{"compound": "YBa2Ag3O6", "space_group": "P4/mmm, #123", "method": "MS2", "DOS within ~0.4 eV of EF [states/eV per atom]": 0.109}
{"compound": "Sc4AsS4", "space_group": "C2/m, #12", "system": "ε_[100] = +3%, uniaxial", "method": "r2SCAN meta-GGA", "DOS within ~0.2 eV of EF [states/eV per atom]": 0.273, "E(ε) − E(0) [meV atom⁻¹]": 5.964, "σ (uniaxial, tension positive) [GPa]": 3.076}
{"compound": "Sr4Mg5La", "space_group": "P4/mmm", "method": "SOGGA", "volume per atom [Å^3/atom]": 33.9}
{"compound": "Mo3Pt2", "space_group": "P63/mmc, #194", "method": "SevenNet-0 (machine-learned potential)", "remark": "doubtful: the cell is unstable against strain in DFT", "c11 [GPa]": 194.7, "c12 [GPa]": 225.1, "c13 [GPa]": 184.1, "c33 [GPa]": 348.1, "c44 [GPa]": 72.22}
{"compound": "MnHg3Se4", "space_group": "P-43m, #215", "system": "alternating spin-up and spin-down (110) planes", "method": "r2SCAN meta-GGA", "total magnetic moment per atom [μB/atom]": 0.00}
{"compound": "Ag2TeBr6", "space_group": "R-3", "system": "R-3 order with 33% unlike pairs", "method": "r2SCAN+D3(BJ)", "E_form [eV/atom]": -0.39}
{"compound": "Sc3CoRh2Pt6", "space_group": "C2/m, #12", "system": "(001) in-plane biaxial strain of -1.2%", "method": "BEEF-vdW", "total magnetic moment per atom [μB/atom]": 0.17}
{"compound": "Sc9Al3O2", "space_group": "P-3m1, #164", "system": "under uniaxial strain of -3.6% in the [11-20] direction, other dimensions fixed", "method": "DFT (PBEsol)", "remark": "doubtful: the average over energy may be far from the value at the Fermi level itself, and can even change the other way", "DOS within ~0.4 eV of EF [states/eV per atom]": 0.817}
{"compound": "CaRuC", "space_group": "P4/nmm, #129", "method": "DFT (PBEsol)", "E_form [eV/atom]": 0.05}
{"compound": "FeTi2BiO6", "space_group": "I4mm, #107", "method": "PET-OMat-S (machine-learned potential)", "volume per atom [Å^3/atom]": 14.5}
{"compound": "Cu2UF6", "space_group": "P321, #150", "method": "PBEsol+SOC", "maximum site-projected spin moment [Bohr magnetons]": 1.750, "magnitude of the largest atomic orbital magnetic moment [Bohr magnetons]": 2.969}
{"compound": "Mn2CrSnS6", "space_group": "R3, #146", "method": "r2SCAN meta-GGA", "total magnetic moment per atom [μB/atom]": 1.20}
{"compound": "CdSiN2", "space_group": "I-42d, #122", "system": "(001) in-plane biaxial strain of +2.4%", "method": "r2SCAN meta-GGA", "calculated Eg (direct) [eV]": 2.642}
{"compound": "Sr3In2O6", "space_group": "I4/mmm, #139", "system": "(001) in-plane biaxial strain of +0.75%", "method": "DFT (PBEsol)", "me* [m_e]": 0.28}
{"compound": "PtBiSe", "space_group": "Pmn21, #31", "system": "+2.25% shear, axes [001] and [100]", "method": "PET-MAD-S 1.6 (machine-learned potential)", "E(ε) − E(0) [meV atom⁻¹]": 0.950, "shear stress component [GPa]": 0.576}
{"compound": "TlScF6", "space_group": "R-3, #148", "method": "r2SCAN meta-GGA", "volume per atom [Å^3/atom]": 15.0}
{"compound": "Sc4CoPd2Zn", "space_group": "R-3m, #166", "method": "r2SCAN meta-GGA", "volume per atom [Å^3/atom]": 17.3}
{"compound": "Na2AlH5", "space_group": "P4/mmm, #123", "method": "PET-OMAD-S (machine-learned potential)", "volume per atom [Å^3/atom]": 12.1}
{"compound": "CaTiIrAl", "space_group": "P4222, #93", "method": "r2SCAN meta-GGA", "ρ_calc [g/cm^3]": 7.439, "average nearest-neighbour interatomic distance [Å]": 2.759, "cell parameter a [Å]": 6.515, "c-axis length [Å]": 6.462}
{"compound": "CaNi2Sb2", "space_group": "I4/mmm", "method": "r2SCAN meta-GGA", "remark": "without LO-TO splitting", "highest-frequency Γ mode without LO–TO splitting [cm-1]": 223}
{"compound": "ZrMoWO8", "space_group": "Cm, #8", "system": "at a pressure of 6 GPa", "method": "MGGAC", "calculated Eg (direct) [eV]": 3.732}
{"compound": "Co2AuSn", "space_group": "P4/mmm, #123", "system": "(100) in-plane biaxial strain of +2%", "method": "DFT-LDA", "total magnetic moment per atom [μB/atom]": 0.29}
{"compound": "double perovskite LiLa2NbO6", "system": "(001) in-plane biaxial strain of -1.2%", "method": "HSE06 hybrid DFT", "calculated Eg (direct) [eV]": 5.261, "E(ε) − E(0) [meV atom⁻¹]": 2.111, "average in-plane normal stress (+ tensile, − compressive) [GPa]": -1.989}
{"compound": "In3Al3Sb4As2", "space_group": "P3m1, #156", "method": "MVS", "me* [m_e]": 0.14}
{"compound": "Rb2Li2ZrSe4", "space_group": "C222, #21", "method": "r2SCAN meta-GGA", "bulk modulus [GPa]": 17}
{"compound": "Pt3NiS8", "space_group": "R-3m, #166", "method": "HSEsol", "calculated Eg (direct) [eV]": 0.992}
{"compound": "CaAgZnSi2", "space_group": "F222, #22", "system": "ordered F222 structure", "method": "AM05", "remark": "doubtful: it includes the strain energy of another functional's geometry", "relative energy vs. I-4m2 ordering [meV atom⁻¹]": -0.899}
{"compound": "CrF6", "space_group": "R-3, #148", "system": "(11-20) in-plane biaxial strain of +1.5%", "method": "rev-vdW-DF2", "calculated Eg (direct) [eV]": 1.801}
{"compound": "VPtSe3Te", "space_group": "Pm, #6", "method": "r2SCAN+D3(BJ)", "E_form [eV/atom]": -0.57}
{"compound": "C10H8BI2N2", "space_group": "P-1, #2", "method": "rVV10", "min. optical phonon freq. at Γ (imag. as negative) [cm-1]": 29.07}
{"compound": "Ga4Si2TeSe", "space_group": "I-4, #82", "system": "at a pressure of 2 GPa", "method": "HSE06 hybrid DFT", "calculated Eg (direct) [eV]": 1.482}
{"compound": "TaPd3", "space_group": "Pmmn", "method": "DFT (PBEsol)", "min. optical phonon freq. at Γ (imag. as negative) [cm-1]": 99.18}